DFT results

We ran rev-vdW-DF2 on H2O(ads) → OH(ads) + H(ads) on Al/Cu-terminated η2-CuAl(001) in the b < c < a axis setting (remark: not checked against measurements) and found that its energy change of the surface reaction, each species adsorbed on its own is -0.88 eV.

We ran optB88-vdW//rev-vdW-DF2 on the reaction Al(C2H5)* → Al* + C2H5* on Al-terminated NiAl(100) (remark: this method puts whole depositions too far uphill) and found that its energy change of the surface reaction, each species adsorbed on its own is -0.28 eV.

When the etch step (*Ge)GeBr3 + H(g) → *Ge• + GeHBr3(g) (H• breaking the last Ge-Ge back bond) on Ge(111) whose top-layer Ge atoms each carry one H (1.25 nm² slab cell) is calculated with HSE06-D3(BJ)//r2SCAN+rVV10 (remark: not checked against measurements), the energy of the separated products relative to the separated reactants is -0.22 eV, the energy of the adsorbed product state with respect to the separated reactants is -0.84 eV and the energy of the desorbed gaseous product relative to its adsorbed state is 0.62 eV.

When the etch step *YBr + HBr(g) → *YBr-Br + H (on 1 O) (HBr splitting its H-Br bond; once the site has reacted with 1 HBr) on clean bixbyite-type Y2O3(111) (A_cell = 1.94 nm²) is calculated with rev-vdW-DF2//r2SCAN+rVV10 (remark: not checked against measurements), the reaction energy from separated reactants to product is -1.49 eV.

When the reaction CH3OH* → CH3O* + H* on Rh(211) precovered with 1.7 hfac per nm² (1.78 nm² cell, hfac: hexafluoroacetylacetonate) is calculated with rev-vdW-DF2 (remark: not checked against measurements; the layer has a lower arrangement that the search missed; the search may have missed a lower arrangement of the layer), the energy change of the surface reaction, each species adsorbed on its own is -0.14 eV.

We ran r2SCAN+rVV10 on the etch step (*Si)2(*SiH)SiH + H(g) → (*Si)2SiH2 + *SiH (H• breaking the Si-Si dimer bond; doped with P; P in place of a subsurface Si, two bonds from the site) on Si(100)-(2×1), with one H on each dimer atom (1.18 nm² cell) (remark: not checked against measurements; a state is metallic, and so sensitive to the k-mesh; for very heavy doping, and the dopant's effect is uncertain by about 0.1 eV) and found that its reaction energy from separated reactants to product is -1.84 eV.

We ran optB88-vdW//rev-vdW-DF2 on the reaction Mo(cyclo[CCHCHCHCH])* → Mo* + cyclo[CCHCHCHCH]* on Si-terminated hexagonal MoSi2(10-11) (remark: this method puts whole depositions too far uphill) and found that its energy change of the surface reaction, each species adsorbed on its own is 1.39 eV.

When the reaction AlH(CH3)2* → AlH(CH3)* + CH3* on Al-terminated θ-CuAl2(001) precovered with 1.1 iPr-amd per nm² (1.83 nm² cell, iPr-amd: N,N'-diisopropylacetamidinate) is calculated with RPBE//rev-vdW-DF2 (remark: this method puts whole depositions too far uphill), the energy change of the surface reaction, each species adsorbed on its own is -0.33 eV.

We ran RPBE//rev-vdW-DF2 on the reaction HfCp2(NH)Cl2* → Hf(HCl)Cp2NCl* on Hf/N-terminated HfN(100) (remark: this method puts whole depositions too far uphill) and found that its energy change of the surface reaction, each species adsorbed on its own is 2.13 eV.

When the reaction O-H* + O-Ta(NMe2)4* → (O)2Ta(NMe2)3* + HNMe2 (later ligand exchange; following O-H* + Ta(NMe2)5 → O-Ta(NMe2)4* + HNMe2; the grafted Ta is bonded to two O and one OH of the surface) on hydroxylated HfO2(001) of the monoclinic phase, with 7.6 bridging OH groups per nm² (A_cell = 1.06 nm²) is calculated with HSE06-D3(BJ)//r2SCAN+rVV10 (remark: not checked against measurements), the reaction energy to the infinitely separated products, at the most favorable site found is -0.76 eV and the reaction energy to the adsorbed products, before desorption is -1.02 eV.

We ran r2SCAN+rVV10//rev-vdW-DF2 on the reaction Al(CH3)2BrCl* + ZrBr3* → Zr(CH3)Br3* + Al(CH3)BrCl* on Al-terminated D023-ZrAl3(110) (remark: this method puts whole depositions too far uphill) and found that its energy change of the surface reaction, each species adsorbed on its own is -1.04 eV.

When dissociation of H from adsorbed BH2OC(CH3)(CHC(CH3)(O)), leaving BHOC(CH3)(CHC(CH3)(O))* with H* also adsorbed, at Ir(211) is calculated with rev-vdW-DF2 (remark: not checked against measurements; a bond is so stretched that an adsorbate may be little more than its pieces; a lower, chelated state may have been missed), the energy change of the surface reaction, each species adsorbed on its own is -0.59 eV.

We ran optB88-vdW//rev-vdW-DF2 on SiH2CH2CHCH2* → CH2CHCH2* + SiH2* on the Ni/Si-terminated NiSi(010) surface (b < a < c) (remark: not checked against measurements) and found that its energy change of the surface reaction, each species adsorbed on its own is 0.01 eV.

When *CH3CH2I → *CH3CHI + *H on CH3*-precovered Ru(0001), 5.9 CH3* nm⁻² (slab cell with a surface area of 1.02 nm²) is calculated with RPBE//rev-vdW-DF2 (remark: not checked against measurements; an adsorbed state may be short-lived), the energy change of the surface reaction, each species adsorbed on its own is 0.74 eV.

When the reaction O-H* + O-ZnCl* → (O)2Zn* + HCl (later ligand exchange; following O-H* + ZnCl2 → O-ZnCl* + HCl; the grafted Zn is bonded to one O and one OH of the surface) on a-SiO2 with 4.1 OH/nm² (in-plane supercell area 1.45 nm²) is calculated with ωB97M-V//r2SCAN+rVV10 (remark: not checked against measurements; may be largely strain; one patch of a glass that a learned potential made), the ΔE to the non-interacting products (reaction energy) is 1.88 eV, the reaction energy to the adsorbed products, before desorption is 1.40 eV and the energy needed to release the adsorbed product into the gas phase is 0.48 eV.

When the surface reaction WCl6(ads) + BH2(ads) → WCl5(ads) + BH2Cl(ads) on W(110) is calculated with r2SCAN+rVV10//rev-vdW-DF2 (remark: this method puts whole depositions too far uphill), the energy change of the surface reaction, each species adsorbed on its own is -3.14 eV.

We ran rev-vdW-DF2 on r2SCAN+rVV10 geometries on the reaction Si-C + CH3OH → Si-OCH3 + H-C of one molecule with one Si-C bond in amorphous SiOCN with 11% H (modelled as Si40O40N18C10H14) (mean over 3 typical bonds) (remark: the same calculation in r2SCAN+rVV10 missed its lab check on reaction energies; the glass is a bond-switching model) and found that its overall reaction energy from the free gas molecule and guest-free glass to the product (negative if downhill) is 0.94 eV.

When the elementary step SiH3CH3* → CH3* + SiH3* over the Si termination of TaSi2(10-12) in the presence of preadsorbed chlorine (9.2 atoms/nm²) (slab cell with a surface area of 1.53 nm²) is calculated with RPBE//rev-vdW-DF2 (remark: not checked against measurements; the surface itself rearranges; the layer rearranges into a higher form than its reference, and a lower one may exist; the layer has a lower arrangement that the search missed; may include a further rebuilding of the surface; the layer is metastable), the energy change of the surface reaction, each species adsorbed on its own is 2.82 eV.

When the surface reaction Al(CH3CH(CH2)CH3)3Cl(ads) + RuCl(CO)3(ads) → Al(CH3CH(CH2)CH3)2Cl(ads) + Ru(CH3CH(CH2)CH3)Cl(CO)3(ads) on RuAl(110) with Al/Ru termination is calculated with RPBE//rev-vdW-DF2 (remark: this method puts whole depositions too far uphill; a ligand is bound by another atom than usual), the energy change of the surface reaction, each species adsorbed on its own is -1.04 eV.

When the reaction WF6 → WF5* + F* (dissociative adsorption) on bare Au(111) facet (in-plane supercell area 1.16 nm²) is calculated with RPBE//r2SCAN+rVV10 (remark: not checked against measurements; a structure isn't fully relaxed), the reaction energy relative to the separated reactants is 3.05 eV.

We ran RPBE//rev-vdW-DF2 on the elementary step BH3* → BH2* + H* on Mo(110) precovered with 2.3 cyclopentadienyl groups per nm² (slab cell with a surface area of 1.75 nm²) (remark: not checked against measurements) and found that its energy change of the surface reaction, each species adsorbed on its own is -0.05 eV.

We ran r2SCAN+rVV10 on the etch step *Zn + *OH + HCl(g) + H2O(g) → *Zn-Cl + H2O(g) + H2O(g) (HCl turning OH into H2O, with H2O as the proton's relay) on wurtzite-phase ZnO(0001) with a bridging OH density of 5.6 nm⁻² (A_cell = 1.08 nm²) (remark: not checked against measurements; other bonds change too; the polar slab has an unscreened field) and found that its energy change on forming the adsorbed products from the separated reactants is -3.56 eV.